Simulation summary

Task: estimate the HSE06+SOC result for negative charge carriers (e⁻) in barium pentafluoroaluminate (P2_12_12_1, No. 19).
Answer: Seebeck coefficient at 900 K and a carrier concentration of 1e+18 cm⁻³ -545 μV/K, Seebeck coefficient at 900 K and a carrier concentration of 1e+19 cm⁻³ -348 μV/K and Seebeck coefficient at 900 K and a carrier concentration of 1e+20 cm⁻³ -164 μV/K

Task: estimate the HSE06+SOC result for hole transport in Ba2 O8 P2 Pd1 (C2/m, No. 12).
Answer: Seebeck coefficient at 900 K and a carrier concentration of 1e+18 cm⁻³ 799 μV/K, Seebeck coefficient at 900 K and a carrier concentration of 1e+19 cm⁻³ 601 μV/K, Seebeck coefficient at 900 K and a carrier concentration of 1e+20 cm⁻³ 402 μV/K and Seebeck coefficient at 900 K and a carrier concentration of 1e+21 cm⁻³ 199 μV/K

Q: What does HSE06+SOC give for negative charge carriers (e⁻) in Al1 P1 S1 Zn1 (R3m, No. 160)?
A: The Seebeck coefficient at 900 K and a carrier concentration of 1e+18 cm⁻³ is -626 μV/K, the Seebeck coefficient at 900 K and a carrier concentration of 1e+19 cm⁻³ is -428 μV/K, the Seebeck coefficient at 900 K and a carrier concentration of 1e+20 cm⁻³ is -238 μV/K and the Seebeck coefficient at 900 K and a carrier concentration of 1e+21 cm⁻³ is -93 μV/K.

Q: What does HSE06+SOC give for electrons in BaMgSe2 (Cmcm)?
A: The Seebeck coefficient at 900 K and a carrier concentration of 1e+18 cm⁻³ is -539 μV/K, the Seebeck coefficient at 900 K and a carrier concentration of 1e+19 cm⁻³ is -342 μV/K and the Seebeck coefficient at 900 K and a carrier concentration of 1e+20 cm⁻³ is -161 μV/K.

Task: estimate the r²SCAN+SOC result for hole transport in barium hafnium titanium oxide (Ba8HfTi7O24) (I4mm, No. 107).
Answer: Seebeck coefficient at 900 K and a carrier concentration of 1e+18 cm⁻³ 759 μV/K, Seebeck coefficient at 900 K and a carrier concentration of 1e+19 cm⁻³ 561 μV/K, Seebeck coefficient at 900 K and a carrier concentration of 1e+20 cm⁻³ 363 μV/K and Seebeck coefficient at 900 K and a carrier concentration of 1e+21 cm⁻³ 170 μV/K

Q: What does HSE06+SOC give for electrons in Ti7Sn3O20 (Cmmm)?
A: The Seebeck coefficient at 900 K and a carrier concentration of 1e+18 cm⁻³ is -672 μV/K, the Seebeck coefficient at 900 K and a carrier concentration of 1e+19 cm⁻³ is -474 μV/K, the Seebeck coefficient at 900 K and a carrier concentration of 1e+20 cm⁻³ is -280 μV/K and the Seebeck coefficient at 900 K and a carrier concentration of 1e+21 cm⁻³ is -119 μV/K.

Q: What does r²SCAN+SOC give for negative charge carriers (e⁻) in Ag1 In1 S1 Te1 (Cc, No. 9) (remark: The undoped crystal's own electrons and holes change the coefficient by 10 μV/K or more up to 10¹⁸ per cm³ at 900 K, and the second set's often at heavier doping and lower temperature too. Those values hang on the gap, and on giving electrons and holes the same relaxation time. r2SCAN usually makes a gap too narrow. HSE06 gives these bands a gap of 1.09 eV)?
A: The Seebeck coefficient at 900 K and a carrier concentration of 1e+18 cm⁻³ is -321 μV/K, the Seebeck coefficient at 900 K and a carrier concentration of 1e+19 cm⁻³ is -181 μV/K and the Seebeck coefficient at 900 K and a carrier concentration of 1e+20 cm⁻³ is -69 μV/K.

Task: estimate the HSE06+SOC result for negative charge carriers (e⁻) in U2SiO8·2H2O (Fddd, No. 70) (remark: The electrons are so heavy that they may hop rather than move in bands, which the calculation assumes).
Answer: Seebeck coefficient at 900 K and a carrier concentration of 1e+18 cm⁻³ -842 μV/K, Seebeck coefficient at 900 K and a carrier concentration of 1e+19 cm⁻³ -644 μV/K, Seebeck coefficient at 900 K and a carrier concentration of 1e+20 cm⁻³ -445 μV/K and Seebeck coefficient at 900 K and a carrier concentration of 1e+21 cm⁻³ -245 μV/K